Simulation summary

1. Ni₆Si₂Ge (space group P6̄): PBEsol (remark: doubtful: the k-mesh, or the interpolation on it, may be too coarse) cell length a 6.369 Å, unit-cell parameter c 2.819 Å, longest Ni–X distance (X = first-shell neighbor) 2.819 Å